With HSE06 at r²SCAN's lattice, we obtain for the (W_Hf + N_O) complex in HZO [No. 7] (polar o-phase, alternating Hf/Zr (001) layers, q = +3, 3-coordinate O site, defect point group C1) (remark: the structure may be metastable in r2SCAN) a N–O bond length at the defect of 1.437 Å.
With CCSD(T)//ωB97X-D3(BJ), we obtain for the gas-phase dissociative ionization e⁻ + GaBr3(OMe2) → GaBr3 + Me2O⁺ + 2 e⁻ (remark: not checked against measurements) a thermochemical threshold Eth(0 K) of 10.96 eV.
Calculations on Ge on Ga's site next to a vacancy of Ga in wurtzite GaN [P63mc] (net spin 3 μB at charge +1 and 2 μB at charge 0) with DD-r²SCAN + one-dimensional multiphonon theory with HSE06 coupling (remark: the spin is unsure; the carrier changes its orbital on the way; from an extrapolated curve; such values missed their lab check badly, and real capture can be far faster) yield a direct MPE hole capture cross section at room temperature (initial charge 0) of 1.1e-16 cm².
With PBEsol ΔSCF on r²SCAN+rVV10 geometries, we obtain for an O atom (bonded to H and O, and to Ga of the surface) of intact adsorbed H2O2 on clean GaAs(110) (areal coverage of 0.74 per square nanometer) (remark: not checked against measurements; at best metastable, as a reacted form is lower; less sure, as electrons probably drifted into a level that the hole pulls down) a shift in oxygen 1s binding energy from that of oxygen bonded to hydrogen and oxygen in H2O2 vapor of -2.30 eV.
Calculations on Ti_i in iridium oxide [No. 136] with optB86b-vdW on r²SCAN geometries (remark: not checked against measurements) yield a Ti defect formation energy (reference: elemental bulk Ti) of -1.72 eV.
Calculations on a bilayer of GaSe-type GaInSe2 (Se-Ga-In-Se from the bottom) on ZrSe2 in AbC CbbC stacking (anion positions in capital letters, lowest plane first, strained to remove the lattice mismatch) with rev-vdW-DF2 (remark: not checked against measurements; sensitive to the choice of valence shells) yield an energy relative to AbC AccA stacking of 78.17 meV per unit cell and a distance from the top atomic plane of the lower layer to the bottom atomic plane of the upper layer of 3.692 Å.
With r²SCAN+rVV10//rev-vdW-DF2, we obtain for the transfer of one hydrogen atom from N2H4* to the surface, leaving NH2NH*, on Rh(211) initially covered with 1.7 Cp rings/nm² (simulation cell of 1.78 nm² in the surface plane) (remark: the same calculation in rev-vdW-DF2 missed its lab check on clean surfaces' barriers; the search may have missed a lower arrangement of the layer; the slab's lower magnetic state isn't used; the clean surface's cell may differ in width) a ΔΔE_TS (covered − clean, each vs. gas phase) of 0.22 eV.
With ωB97M-V//ωB97X-D3(BJ), we obtain for the Ta(N(CH3)2)4(SiH3) + SiH3N(CH3)2 product channel of the gas-phase Ta(N(CH3)2)5 + Si2H6 reaction (remark: not checked against measurements) an activation enthalpy at 298 K relative to the separated reactants on the singlet surface of 91.9 kJ/mol.
With HISS, we obtain for a germanium dangling bond with two Si back-bonds and one Ge back-bond near the SiO2/Si0.25Ge0.75(001) interface, Si0.25Ge0.75 relaxed (1.4 Å into the Si0.25Ge0.75 from interface 1, total charge 0, reaction: Ge• + HCl → Ge-Cl + H) (remark: one path at one site in one model; not checked against measurements) an asymptotic reaction energy (separated reactants to separated products) of 1.53 eV.
Calculations on Co_i in ordered inverse spinel zinc orthostannate [No. 91] with G0W0@r²SCAN + r²SCAN relaxation energies (remark: a lower state may be missing; less sure for a partly filled d or f shell; a charge may not be stable; an unsure finite-size correction; the carriers may be the host's own; the host's gap may be too narrow; the guest may have taken a host atom's site; not converged with the cell's size; not checked against measurements) yield an E(+4/+3) - E_VBM of -0.03 eV.
With r²SCAN+rVV10, we obtain for the reaction O-H* + AlCl3 → O-AlCl2* + HCl (first ligand exchange) on hydroxylated monoclinic ZrO2(-111), with 4.5 bridging OH per nm² (1.33 nm² cell) an Al–O interatomic distance for the new bond in the product structure of 1.71 Å.
With r²SCAN ΔSCF on r²SCAN+rVV10 geometries, we obtain for a surface Cu atom (bonded to 9 Cu, and to Cl of the adsorbate; 0.1 Å above the adsorbate-free surface's top heavy atom; one of 6 alike) beside the adsorbed product of the step SiH2Cl* → SiH2* + Cl* (earlier: SiH2Cl2 dissociates at its bond to Cl) on bare Cu(111) (coverage 1.14 per nm²) (remark: its lab check passed, but had no case like this; the product may have lower forms) a Cu 2p3/2 core-level binding energy (CLBE, Fermi-level reference, aligned to one measured peak) of 932.55 eV, a XPS chemical shift of Cu 2p3/2 from the substrate component of -0.26 eV, a ΔBE_initial(Cu 2p3/2) vs. substrate peak of -0.39 eV and a screening component of the substrate-referenced copper 2p3/2 binding-energy shift of 0.13 eV.